Simulation summary

crystal	symmetry	case	theory	remark	V/N [Å³ per atom]
ZnSnBi2	Pmmn	-	r2SCAN	-	27.5
ZrWCoSi2	I-4m2	-	PBEsol	-	14.9
YFeGa	P4/nmm	biaxially strained by +2% in the (110) plane	r2SCAN	-	19.4
In2TiF6	P-3m1	ε_[1-100] = +2.4%, uniaxial	WC	-	15.6
Zr2TiCu3	P4/mmm	-	r²SCAN+rVV10	-	16.2
NaTbTe2	R-3m	-	PBEsol	-	31.0
Al2Ti2O7	C2/m	-	MACE-MPA-0 (machine-learned potential)	-	11.8
Ba2FeTaO6	P4/mmm	P4/mmm order with 67% unlike pairs	r2SCAN	not the ground state	13.5